DFT results

Calculations on the Hf2In (111) surface [I4/mcm] with DFT (r2SCAN) yield an E_vac − E_F of 4.00 eV.

With DFT (r2SCAN), we obtain for the Nb6IrAu (312) surface [Pm-3] an E_vac − E_F of 3.92 eV.